Simulation summary

Crystal & Symmetry & Method & Result \\
\hline
indium tin fluoride (InSnF$_{3}$) & Cmcm, #63 & r2SCAN+rVV10 & average electron effective mass 0.58 m₀ \\
intermetallic Ti$_{6}$CuAl$_{5}$ & Cmmm, #65 & r2SCAN meta-GGA & maximum ρλ over the transport axes 39.8 ×10⁻¹⁶ Ω m² \\
calcium magnesium tantalum oxide (Ca$_{2}$MgTaO$_{6}$) & P2$_{1}$/c, #14 & r2SCAN meta-GGA & net magnetization 0.097 T; Fermi-level spin polarization -100 % \\
lithium rhodium hydride (Li$_{3}$RhH$_{6}$) & Pnma, #62 & r2SCAN meta-GGA & mean atomic volume 8.4 Å³ per atom \\